Simulation summary

Sc4Ni6SnGe3 [Pm] by MACE-MPA-0 (machine-learned potential) => formation energy -0.63 eV/atom
fluorite-type cobalt disilicide, Cr at the Co position, substituted fraction x = 1/8 by r²SCAN => mean distance from the doped site to its 8 nearest neighbours 2.428 Å, change in volume per atom 1.437 %